[transition-state theory on rev-vdW-DF2//r2SCAN+rVV10 (no better than guessing on published processes)] bare W(110) vs. amorphous Si3N4 (4.3 nm⁻² NH2, 4.3 nm⁻² NH), initial uptake of WCl5 after the inhibitor acetylacetone (enol) (100 Pa; a layer with a one-molecule gap in each cell wherever it stays), precursor at 10 Pa (remark: this method missed its lab check on sticking probabilities; first steps on ideal surfaces, not a film's selectivity; one patch of a glass that a learned potential made; the slab has a lower form; this approach missed its lab check on selectivity; uptake on W(110) may be too high): log10(R_W(110)/R_Si3N4) for uptake at 250 °C = 0.0, log10(R_W(110)/R_Si3N4) for uptake at 400 °C = 0.0, log10(R_W(110)/R_Si3N4) for uptake at 550 °C = 0.0